Calculated properties

Calculations on monoclinic SnGe₅Te₆ in P2/m with DFT-r2SCAN yield a volume per atom of 27.5 Å3/atom. Calculations on rhombohedral ordered Mg₀.₅Cd₀.₅S₀.₇₅Se₀.₂₅ in R3m with DFT-HSE06 yield an electron effective mass of 0.21 m_e. With MACE-MPA-0 (machine-learned potential), we obtain for tetragonal NaGaGeSe₄ in I4̄ a modulus of rigidity (Hill average) of 11.74 GPa, a Young's modulus (Voigt–Reuss–Hill average) of 29.78 GPa, an elastic stiffness coefficient c11 of 43.12 GPa, an elastic stiffness coefficient c12 of 10.67 GPa, an elastic stiffness coefficient c13 of 16.82 GPa and an elastic stiffness coefficient c33 of 23.26 GPa. With DFT-HSE06, we obtain for tetragonal Co₄Au in I4/m (AFM stacking of FM (001) layers) (remark: doubtful: it includes the strain energy of another functional's geometry) a relative energy (reference: run with ferromagnetic initial moments) of 294.1 meV per Co atom. Calculations on trigonal AgPdAu₂In in P3m1 (using the CoPdAu₂In cell parameters) with DFT-PBEsol yield a D(E) averaged from about 0.4 eV below to about 0.4 eV above EF of 0.329 states/eV per atom. With DFT-r2SCAN, we obtain for triclinic Cs₂SnPbSe₆ in P1 (biaxial ε∥ = +2%, (001) plane) an a-axis lattice constant of 7.427 angstrom, a unit-cell edge length b of 7.704 angstrom, a unit-cell edge length c of 8.093 angstrom, a D_calc of 4.726 g/cm3, an avg. NN distance rNN of 2.778 angstrom and a shortest Se–X distance (X in the first shell) of 2.389 angstrom. Calculations on trigonal Co₂Pd₇ in P3̄1m with PBEsol+DMFT yield a highest long-lived on-site d-electron moment in the paramagnetic (PM) phase of 1.910 Bohr magnetons and a largest instantaneous d-electron local moment of 2.017 Bohr magnetons. With SevenNet-0 (machine-learned potential), we obtain for hexagonal Ti₃Ni₂In₃ in P6̄2m (remark: without LO-TO splitting) a maximum zone-center phonon frequency (no LO-TO splitting) of 213 cm-1. With HSE06+D3(BJ), we obtain for tetragonal MgCuO₂ in I4mm (remark: doubtful) a D(E) averaged from about 0.2 eV below to about 0.2 eV above EF of 0.133 states/eV per atom. Calculations on Fe2NiPb in P4/mmm with DFT-PBEsol yield a bulk modulus B0 of 149 GPa. Calculations on tetragonal Fe₅Ir₄ in I4/mmm with DFT-HSE06 (remark: not the ground state) yield a D(E) averaged from about 0.2 eV below to about 0.2 eV above EF of 0.414 states/eV per atom, a near-EF spin polarization of 10.24 % and a maximum spin magnetic moment on a single atom of 3.252 Bohr magnetons. With SCAN0, we obtain for rhombohedral NaLi₂Rh₃Se₆ in R3̄ a calculated VBM–CBM gap of 2.34 eV.